Computed values

crystal & space group & system & theory & remark & result \\
\hline
the reaction cyclo[C(CHCH3)CHCHCHCH]* → cyclo[C(CHCH2)CHCHCHCH]* + H* on Ru(10-11) & - & - & rev-vdW-DF2 & not checked against measurements & reaction energy (each species adsorbed separately) -0.44 eV \\
the aqueous equilibrium [Ni(H2O)6]²⁺ + C6H4N3⁻ ⇌ [Ni(C6H4N3)(H2O)5]⁺ + H2O & - & ligand, in any protonation state: benzotriazole & ωB97M-V/SMD//B3LYP-D4 with 12 explicit outer waters & this method missed its lab check; the method's mean absolute error on like measurements is 1.8 log units & log10 of the binding constant at 25 °C 7.9; standard Gibbs energy of reaction at 25 °C -45.2 kJ/mol \\
HF$_{2}$⁻-induced splitting of SiF$_{3}$-GeH$_{3}$ (SiGe model cluster) at its Si–Ge bond under aqueous conditions & - & 1 M etchant, 3 more waters treated explicitly, associative channel & ωB97M-V/SMD//B3LYP-D4 & this method missed its lab check & electronic energy of the third intermediate relative to the separated reactants (with the bond broken and a new group on the center) -62.6 kJ/mol; electronic energy of the fourth transition state relative to the separated reactants (2 H transfers) -54.1 kJ/mol \\
a-InGaZnO (In:Ga:Zn = 1:2:1) & - & Zn atom (bonded to 4 O; to 5 O without the defect; 2.43 Å from the defect) at interstitial H (charge +1; as a hydroxyl; nearest metals Zn at 2.4 Å, In at 2.6 Å, In at 2.6 Å, Ga at 2.9 Å and Ga at 3.0 Å) & LAK on r²SCAN geometries & such values missed their lab check; a learned potential made the glass & quadrupole coupling C_Q of ⁶⁷Zn 36.9 MHz \\
a-InGaZnO (In:Ga:Zn = 3:2:1) & - & O atom (bonded to 3 In and 1 Ga at 1.94 to 2.24 Å), quenched sample no. 2, free of defects & HSE06 on r²SCAN geometries & such values missed their lab check; a learned potential made the glass & quadrupole coupling C_Q of ¹⁷O 2.31 MHz \\
the reaction AlH(CH3)2F* → Al(CH3)2F* + H* on Al-terminated Al3Ti(110) & - & - & optB88-vdW//rev-vdW-DF2 & the same calculation in rev-vdW-DF2 missed its lab check & activation barrier from the adsorbed reactant 0.24 eV \\
rock-salt YS & Fm-3m & - & DFT (r2SCAN) & not checked against measurements & ballistic conductance per area (across the (001) plane) 0.704 ×10¹⁵ S/m²; ballistic conductance per area (across the (110) plane) 0.761 ×10¹⁵ S/m²; ballistic conductance per area (across the (111) plane) 0.782 ×10¹⁵ S/m²; ballistic conductance per area (mean over all planes) 0.750 ×10¹⁵ S/m² \\
unsupported 4-cation-layer ZrO$_{2}$ (001) slab cleaved from the tetragonal P42/nmc phase & - & 3.6 × 3.6 × 5.2 Å cell setting, bare surfaces, lateral lattice parameters relaxed, areas from the unrelaxed slab & r²SCAN on r²SCAN+rVV10 geometries & not checked against measurements & energy of the crystal that it was cut from relative to the bulk monoclinic (P21/c) phase 79.8 meV per cation \\
the first intermediate in the aqueous cleavage of the Si-O bond of SiF3-OB(OH)2 (a cluster model of borosilicate glass) by water (helped by H3PO4) & - & 3 further explicit waters, etchant at 1 mol/L, associative path; at this point: adduct & B3LYP-D4/C-PCM & - & Si-O distance (bond to the leaving group) 1.650 Å \\
Rb–Ag pair (neutral atoms, isolated) & - & classical trajectories on the repulsive branch of the lowest potential curve found, at the stated c.m. energy & scalar-relativistic LDA & not checked against measurements & momentum-transfer cross section (at 100 eV) 4.75 Å²; momentum-transfer cross section (at 300 eV) 3.05 Å²; momentum-transfer cross section (at 1000 eV) 1.74 Å²; momentum-transfer cross section (at 3000 eV) 0.908 Å² \\
the reaction Rh(C2H4)F5* → RhF5* + C2H4* on Rh(111) & - & - & harmonic transition-state theory on rev-vdW-DF2 & this method missed its lab check on barriers & log10 of the forward rate constant in s⁻¹ (200 °C) -0.4; log10 of the forward rate constant in s⁻¹ (300 °C) 2.2; log10 of the forward rate constant in s⁻¹ (400 °C) 4.0; log10 of the backward rate constant in s⁻¹ (300 °C, per site at unit coverages) -2.6 \\
amorphous In-Ga-Zn oxide (In:Ga:Zn = 3:1:1) & - & H that isn't a hydroxyl's at an O vacancy holding one H (charge 0; with one electron trapped on metals) & LAK on r²SCAN geometries & not checked against measurements; a learned potential made the glass; such forms are almost never the stable ones; most sites may ionize in a larger cell & isotropic ¹H hyperfine coupling (mean over 5 sites) 75 MHz; isotropic ¹H hyperfine coupling (lowest of 5 sites) 23 MHz; isotropic ¹H hyperfine coupling (highest of 5 sites) 117 MHz; scatter (1σ) of the isotropic ¹H hyperfine coupling (over 5 sites) 40 MHz \\
amorphous SiO$_{2}$ network averaging 1/6 OH group per Si atom (model stoichiometry Si$_{36}$O$_{75}$H$_{6}$) & - & one Ar atom, lowest-energy interstitial site of one cell, centre 3.19 Å from the nearest pristine host atom, shortest contact with the host Ar···O 3.23 Å & r²SCAN on r²SCAN+rVV10 geometries & not checked against measurements; the glass is a bond-switching model & solution energy (from the free gas, negative if bound) -0.04 eV \\
quartz (SiO$_{2}$) & P3$_{2}$21, No. 154 & defect pair of phosphorus at the silicon position and boron at the silicon position, charge +1, spin 1/2, about C1 symmetry, nucleus: O with 1 B at 1.39 Å and 1 Si at 1.61 Å, 2.45 Å from the atom with the most spin & hybrid DFT (HSE06) & - & principal ¹⁷O hyperfine value (smallest in size) 4.65 MHz; principal ¹⁷O hyperfine value (middle in size) 5.71 MHz; principal ¹⁷O hyperfine value (largest in size) -11.2 MHz; core-polarization part of the isotropic ¹⁷O hyperfine coupling 4.47 MHz \\
2L SnS$_{2}$ with antiparallel AbC-AcB stacking order & - & stacking notation starts at the bottom, capitals mark anions & optB86b-vdW & not checked against measurements & electrostatic potential step (vacuum above minus below) 17.6 mV; interlayer shear mode of rigid layers 20.2 cm-1; interlayer breathing mode of rigid layers 32.3 cm-1; mean electrostatic potential at the upper layer's atoms minus the lower's 17.7 mV \\
O vacancy with 2 N in place of 2 O beside it near the interface of amorphous Al2O3 on bixbyite In2O3(001) & - & in bixbyite In$_{2}$O$_{3}$, 0.0 Å from interface 1 & hybrid DFT (HSE06) & one site in one model; includes a wider rearrangement of the stack; not checked against measurements & passivation reaction energy (negative if exothermic) exchanging atoms with N2 molecules and O2 molecules (Fermi level at mid-gap of bixbyite In2O3) 2.40 eV \\
gaseous Zn(OH) & - & name: hydroxozinc & ωB97M-V//ωB97X-D3(BJ) & - & Zn 4s share of the orbital emptied by vertical ionization 68 %; O 2p share of the orbital emptied by vertical ionization 18 %; share of the orbital emptied by vertical ionization that lies outside the free atoms' occupied shells 11 %; root-mean-square radius of the orbital emptied by vertical ionization 1.7 Å \\
beta-Si3N4 & P63/m & O on N's site next to a vacancy of N, charge -1, spin 1/2, on the N site with 3 Si at a mean 1.73 Å and the N site with 3 Si at a mean 1.74 Å, about Cs symmetry, nucleus: Si with 3 N at 1.73 to 1.78 Å and 1 Si at 2.33 Å, 2.33 Å from the atom with the most spin, mean of 2 alike & PBEsol on HSE06 geometries & - & net spin on the atom (in its Voronoi cell) 0.044 electrons \\
ferroelectric LiNbO$_{3}$ & - & lanthanum at the lithium position & r²SCAN with HSE06 band edges & the carriers may be the host's own; a charge may not be stable; such peaks were too low in GaN & emission peak if radiative (electron capture at charge +3) 3.25 eV \\
(111) face of bare iridium & - & ordered monolayer of the thiol C4H10S (R-SH → RS* + ½ H2, R = butyl), molecular coverage 5.24 nm⁻², 1 per periodic cell & rev-vdW-DF2 & not checked against measurements & work function of the uncoated surface 5.79 eV \\
W(110)/amorphous Al$_{2}$O$_{3}$/W(110) with an excess of 6.2 O atoms nm⁻² & - & model's 3 O atoms bonded to two Al in the amorphous Al2O3 in a stack & PBEsol on r²SCAN geometries & atoms' shifts narrowly missed their lab check; one small model of the interface; the stack has a lower, rebuilt form; the shift's zero is unsure by a few tenths of an eV & mean initial-state O 1s binding-energy shift (relative to the mean line 3 to 5.5 Å from the metal in the amorphous Al2O3) -1.16 eV; lowest initial-state O 1s binding-energy shift (relative to the mean line 3 to 5.5 Å from the metal in the amorphous Al2O3) -1.71 eV; highest initial-state O 1s binding-energy shift (relative to the mean line 3 to 5.5 Å from the metal in the amorphous Al2O3) -0.81 eV \\
bare Ru(0001) versus amorphous SiO2 with 4.1 OH per nm² & - & initial uptake of tricarbonyl(trimethylenemethane)ruthenium after the inhibitor acetylacetone (enol) (100 Pa; a full layer wherever it stays), precursor at 10 Pa & transition-state theory on r²SCAN+rVV10 (no better than guessing on published processes) & this method missed its lab check on sticking probabilities; first steps on ideal surfaces, not a film's selectivity; one patch of a glass that a learned potential made; the limits are for a further step that takes 1 s or no time; the reference surface relaxed to a lower form; the slab has a lower form; this approach missed its lab check on selectivity; uptake on Ru(0001) is rough & lower limit of log10 of the uptake rate on Ru(0001) over that on SiO2 (250 °C) -0.1; lower limit of log10 of the uptake rate on Ru(0001) over that on SiO2 (350 °C) 0.1; upper limit of log10 of the uptake rate on Ru(0001) over that on SiO2 (250 °C) 1.4; upper limit of log10 of the uptake rate on Ru(0001) over that on SiO2 (350 °C) 3.4 \\
O dangling bond backed by one Hf near the amorphous HfO$_{2}$/monolayer WSe$_{2}$ interface & - & z = 1.3 Å into amorphous HfO$_{2}$, with z = 0 at interface 1 & r²SCAN+rVV10 & one site in one model; shallow levels aren't counted & stable charge across the gap of monolayer WSe2 -1 e \\
m-HfO$_{2}$ & - & iridium at the hafnium position, N↑ − N↓ equivalent to 3 μB at q = +2 and 2 μB at q = +1, higher-lying local minimum at q = +1 & DD-r²SCAN & the spin is unsure; such values missed their lab check & vertical emission energy if radiative (electron capture at charge +2) 4.43 eV; vertical photoionization energy (electron release from charge +1) 6.14 eV \\
Ga$_{2}$Se$_{3}$ monolayer in the α-In$_{2}$Se$_{3}$ structural family & - & subjected to +4% biaxial strain, after structural optimization of a polar input geometry, tetracoordinate metal beneath hexacoordinate metal & DFT (PBEsol) & not checked against measurements & lattice constant 3.922 Å; thickness between its outer atomic planes 6.15 Å; height of the middle anion above the metals' mean 0.400 Å; out-of-plane 2D polarization (positive upward) -9.490 pC/m; electrostatic potential step (vacuum above minus below) -1.072 V; mean in-plane 2D stress (positive if tensile) 4.16 N/m \\
B-doped wurtzite Ga$_{0.75}$Sc$_{0.25}$N with B on 16.7% of cation sites & - & no applied stress, one SQS realization with cell contents Ga$_{28}$Sc$_{12}$B$_{8}$N$_{48}$ & DFT (r2SCAN) & not checked against measurements & longitudinal sound speed along c at open circuit 7.51 km/s \\
near-interfacial H_i defect in an a-Al$_{2}$O$_{3}$/a-InGa$_{3}$Zn$_{2}$O$_{8}$ stack & - & 4.0 Å deep in the amorphous InGa$_{3}$Zn$_{2}$O$_{8}$ measured from interface #1, number of bonds: 1 to O for charge +1 e, 1 to Ga and 1 to Zn for charge -1 e & TASK & one site in one model; the glass itself may hold the carrier; includes a wider rearrangement of the stack; the same calculation in HSE06 missed its lab check & transition level above valence band of amorphous InGa3Zn2O8 (+1/-1) 2.63 eV \\
amorphous HfO2 on monolayer WS2 & - & O atom (bonded to 1 H at 0.97 Å and 1 Hf at 1.93 Å with an angle of 124°; 1.4 Å into the amorphous HfO2 from the interface) in a stack & r²SCAN ΔSCF on HSE06+D3(BJ) geometries & atoms' shifts narrowly missed their lab check; one small model of the interface & core-level O 1s binding-energy shift (relative to the mean line inside the amorphous HfO2) 0.14 eV \\
single F-for-O substitution in an amorphous InGaZnO$_{4}$ model obtained by cooling at 270 K ps⁻¹ & - & O site coordinated by one Ga (1.88 Å), two In (2.08, 2.36 Å) and one Zn (2.28 Å) in the pristine host, Fermi level at CBM, relative to ½F$_{2}$ and ½O$_{2}$ & hybrid DFT (HSE06) & a learned potential made the glass; not checked against measurements; one site in one model; includes a lasting rearrangement of the glass & formation energy (charge -1) 0.14 eV \\
Ni2 Si1 & Pnma, No. 62 & random vacancies on the Ni sublattice, c = 3.1/100 per lattice site, or 5% relative to Ni sites only & DFT (PBEsol) & - & shortest distance from Si to the nearest Si 2.78 Å; shortest distance from Si to the nearest Ni 2.23 Å; shortest distance from Ni to the nearest Ni 2.47 Å \\
stepped Si(001)-(2×1) with rebonded SB steps, H-terminated except at the reaction site & - & reaction GeH3CH3(g) → GeH2CH3* + H* (dissociative adsorption) at two neighbouring rebonded atoms at a step's foot (bare Si and bare Si), lateral cell area of 4.73 nm² & transition-state theory on r²SCAN+rVV10 & this method missed its lab check on barriers & log10 of the rate of crossing the barrier in s⁻¹ (from the gas at 1 Torr, per free site, 400 °C) 3.7; log10 of the rate of crossing the barrier in s⁻¹ (from the gas at 1 Torr, per free site, 600 °C) 3.4; log10 of the rate of crossing the barrier in s⁻¹ (from the gas at 1 Torr, per free site, 800 °C) 3.2; log10 of the rate of crossing the barrier in s⁻¹ (from the gas at 1 Torr, per free site, 1000 °C) 3.1; log10 of the rate constant of crossing the barrier in s⁻¹ (from the adsorbed state, 400 °C) 11.8; log10 of the rate constant of crossing the barrier in s⁻¹ (from the adsorbed state, 600 °C) 11.9 \\
zinc-blende-type Al$_{0.75}$Sc$_{0.25}$N alloyed with Ge, with cation-site fractions of 12.5% Ge and 4.17% compensating vacancies & - & no applied stress, one SQS realization with cell contents Al$_{28}$Sc$_{12}$Ge$_{6}$N$_{48}$ & HSE06 on r²SCAN+rVV10 geometries & not checked against measurements & energy relative to the wurtzite phase 95.1 meV per formula unit \\